First-principles data

hexagonal disilver oxide(11-20) [No. 164], 4.6 Å film / GGA-PBEsol / surface energy: 1.07 J/m2
L10 PdHg, Pd_Hg (q = 0) center, 32-atom cell, Pd-rich / SevenNet-l3i5 (machine-learned potential) / defect formation energy: -0.43 eV